First-principles data

DFT-PBE predicts that a neutral P interstitial in InAl3P4 (space group P3m1) (32-atom cell) has a largest shift of a host atom of 1.259 Å.
DFT-r2SCAN gives a neutral H interstitial in Ta2TiC3 (space group Immm) (30-atom cell) a largest shift of a host atom of 0.147 Å.
DFT-r2SCAN predicts that a neutral H interstitial (Hᵢ) in ordered Hf₀.₅Ti₀.₅O₂ (space group Pc) (24 atoms per supercell) has a largest shift of a host atom of 0.266 Å.
DFT-PBE gives a neutral C interstitial (Cᵢ) in NbTa₂C₃ (space group I4/mmm) (30 atoms per supercell) a largest shift of a host atom of 0.345 Å.
DFT-PBE gives a neutral Ge interstitial (Geᵢ) in zinc-blende Si₀.₅Ge₀.₅ (54 atoms per supercell) a largest shift of a host atom of 2.381 Å.
DFT-r2SCAN predicts that a neutral In interstitial (Inᵢ) in In₄N₃P (space group P4̄3m) (32 atoms per supercell) has a largest shift of a host atom of 2.143 Å.
DFT-PBE gives a neutral O interstitial in CaF2 (space group Fm-3m) (24-atom cell) a largest shift of a host atom of 1.693 Å.
DFT-PBEsol predicts that a neutral Cu interstitial (Cuᵢ) in hexagonal germania (27 atoms per supercell) (remark: doubtful) has a largest shift of a host atom of 0.199 Å.
rev-vdW-DF2 predicts that a neutral Cu interstitial in WMoS2Se2 (space group P3m1) (24-atom cell) has a largest shift of a host atom of 0.171 Å.
DFT-PBE predicts that a neutral O interstitial (Oᵢ) in tantalum nitride (space group P6̄2m) (36 atoms per supercell) has a largest shift of a host atom of 0.077 Å.
DFT-PBEsol predicts that a neutral Al interstitial (Alᵢ) in AlGaO₃ (space group R3̄) (40 atoms per supercell) has a largest shift of a host atom of 0.656 Å.
PBE+D3(BJ) predicts that a neutral Te interstitial (Teᵢ) in In₃Te₄ (space group R3̄m) (28 atoms per supercell) has a largest shift of a host atom of 0.629 Å.
PBE+D3(BJ) gives a neutral Se interstitial (Seᵢ) in TiZrS₂Se₂ (space group P3m1) ((0001)-oriented, in-plane biaxial strain of -3%, supercell size 24 atoms) a largest shift of a host atom of 0.323 Å.
DFT-PBEsol predicts that a neutral Cu interstitial (Cuᵢ) in cubic molybdenum(VI) oxide (32 atoms per supercell) has a largest shift of a host atom of 0.040 Å.
DFT-PBEsol gives a neutral Li interstitial (Liᵢ) in AlTi₃N₄ (space group P3m1) (32 atoms per supercell) a largest shift of a host atom of 0.177 Å.
DFT-PBEsol gives a neutral H interstitial (Hᵢ) in wurtzite gallium phosphide (space group P6₃mc) (36 atoms per supercell) a largest shift of a host atom of 0.481 Å.
DFT-PBE gives a neutral Li interstitial (Liᵢ) in CuPt-ordered In₀.₅Al₀.₅P (28 atoms per supercell) a largest shift of a host atom of 0.075 Å.
DFT-PBE gives a neutral O interstitial in ScNbO4 (space group P21) (24-atom cell) a largest shift of a host atom of 0.393 Å.
DFT-PBE gives a neutral B interstitial in Hf2Mo2C3 (space group R3m) (28-atom cell) a largest shift of a host atom of 0.151 Å.
DFT-r2SCAN gives a neutral missing Ni atom (v_Ni) (14-fold site) in Ni₂₀B₆Sn₃ (space group Fm3̄m) (29 atoms per supercell) a largest shift of a host atom of 0.118 Å.
DFT-r2SCAN predicts that a neutral As antisite on the S site (As_S) in silver thioarsenate (space group P4̄3m) (32 atoms per supercell) has a largest shift of a host atom of 0.073 Å.
DFT-PBEsol predicts that a neutral H interstitial (Hᵢ) in ordered GaAs₀.₇₅P₀.₂₅ (space group P4̄3m) (32 atoms per supercell) has a largest shift of a host atom of 0.480 Å.
DFT-PBEsol predicts that a neutral S interstitial (Sᵢ) in 4H-zinc sulphide (32 atoms per supercell) has a largest shift of a host atom of 1.154 Å.
DFT-PBE gives a neutral H interstitial in TaNbO5 (space group Cm) (28-atom cell) a largest shift of a host atom of 0.332 Å.
DFT-r2SCAN predicts that a neutral N interstitial (Nᵢ) in Al₆P₅N (space group P31m) (36 atoms per supercell) has a largest shift of a host atom of 0.622 Å.
DFT-PBEsol predicts that a neutral Se interstitial (Seᵢ) in SnSSe (space group I4₁md) (24 atoms per supercell) has a largest shift of a host atom of 0.980 Å.
DFT-PBEsol gives a neutral missing O atom (v_O) in rhombohedral AlBiO₃ (40 atoms per supercell) a largest shift of a host atom of 0.396 Å.
DFT-r2SCAN predicts that a neutral O interstitial in NbWMoSi6 (space group Fmm2) (27-atom cell) has a largest shift of a host atom of 0.385 Å.
DFT-r2SCAN gives a neutral As interstitial (Asᵢ) in ordered AlP₀.₇₅As₀.₂₅ (space group Cm) (48 atoms per supercell) a largest shift of a host atom of 1.008 Å.
DFT-PBE predicts that a neutral missing O atom (v_O) (site 1 of 2) in YSi₂TaO₈ (space group I4̄m2) (36 atoms per supercell) has a largest shift of a host atom of 0.168 Å.
DFT-r2SCAN gives a neutral N interstitial (Nᵢ) in η-Hf₃N₂ (35 atoms per supercell) a largest shift of a host atom of 0.076 Å.
DFT-r2SCAN gives a neutral Cu interstitial in zinc-blende GaAs (space group F-43m) (32-atom cell) a largest shift of a host atom of 0.066 Å.